Computed values

formula  symmetry  case  functional  remark  result
cubic Dy₂O₃  -  substitutional Ru on the Dy site, 8a site, CN = 6 (O), d_avg = 2.28 Å  DD-RSH-CAM  -  r_min(Ru–O), charge state q = +1 2.02 Å; Ru displacement from the ideal lattice site, charge state +1 0.00 Å; r_min(Ru–O), charge state q = 0 2.10 Å; Ru displacement from the ideal lattice site, charge state 0 0.00 Å; r_min(Ru–O), charge state q = -1 2.23 Å; Ru displacement from the ideal lattice site, charge state -1 0.00 Å
TiZrPb₂O₆  R3m  substitutional Ru on the Zr site  HSE06  -  r_min(Ru–O), charge state q = +3 1.74 Å; Ru displacement from the ideal lattice site, charge state +3 0.15 Å; r_min(Ru–O), charge state q = +2 1.79 Å; Ru displacement from the ideal lattice site, charge state +2 0.17 Å; r_min(Ru–O), charge state q = +1 1.87 Å; Ru displacement from the ideal lattice site, charge state +1 0.16 Å
normal spinel Al₂MgO₄  -  interstitial Ru  r2SCAN  the guest may have taken a host atom's site  r_min(Ru–O), charge state q = +4 1.96 Å
Aurivillius-phase SrBi2Ta2O9  Cmc21  Ru on Bi's site  r2SCAN  this charge state isn't settled  r_min(Ru–O), charge state q = +3 1.65 Å; Ru displacement from the ideal lattice site, charge state +3 0.61 Å